Simulation summary

Task: estimate the LAK result for Pt4GeV in #187 (+2.4% (0001) biaxial strain).
Answer: total magnetic moment per atom 0.30 μB per atom

Q: What does PBE give for Sn2Na in #69 (remark: without LO-TO splitting)?
A: The highest Γ-point phonon frequency is 139 1/cm.

Q: What does LDA give for MoNbSe4 in #187?
A: The DOS near E_F (about ±0.2 eV) is 0.489 states/eV per atom.

Q: What does PBE give for ordered ScGa0.5Al0.5O3 in #8?
A: The mass density is 4.113 g/cm3, the ⟨d_NN⟩ is 1.913 Å, the lattice parameter along the a axis is 12.26 Å, the lattice parameter b is 3.205 Å, the unit-cell edge length c is 5.842 Å and the conventional-cell β is 95.96 deg.

Q: What does PBEsol give for Ni3Fe in P2/m?
A: The lattice parameter along the a axis is 4.279 Å, the lattice parameter b is 2.459 Å, the unit-cell edge length c is 8.171 Å, the mass density is 9.096 g/cm3, the ⟨d_NN⟩ is 2.429 Å and the conventional-cell β is 99.86 deg.

Q: What does PBE give for CoSi in #194?
A: The DOS near E_F (about ±0.2 eV) is 0.517 states/eV per atom, the mean Fermi velocity ⟨v_F⟩ is 5.295 10⁵ m/s and the E − E(P213) is 242.0 meV per atom.

Task: estimate the rev-vdW-DF2 result for ordered SnZrS0.5Se3.5 in #156.
Answer: directionally averaged hole effective mass (harmonic mean) 0.282 mₑ

Task: estimate the SevenNet-l3i5 (machine-learned potential) result for PbAl2SnO6 in P-3m1.
Answer: Hill-averaged shear modulus G_H 41.60 GPa, Young's modulus (Voigt–Reuss–Hill average) 112.5 GPa, elastic stiffness coefficient c11 161.8 GPa, elastic stiffness coefficient c12 81.58 GPa, elastic stiffness coefficient c13 145.3 GPa and elastic stiffness coefficient c33 219.9 GPa